{"formula": "δ-calcium tellurite (112)", "xc": "r2SCAN+rVV10", "surface formation energy [J m⁻²]": 0.64}
{"formula": "GaAuBa (11-24)", "sg": "P63/mmc", "xc": "DFT (r2SCAN)", "surface formation energy [J m⁻²]": 0.61}
{"formula": "ScGe", "sg": "Cmcm", "case": "(111) surface", "xc": "r2SCAN+rVV10", "surface formation energy [J m⁻²]": 1.26}
{"formula": "SnPd4Sb (012)", "sg": "Pnma", "xc": "DFT (r2SCAN)", "surface formation energy [J m⁻²]": 0.97}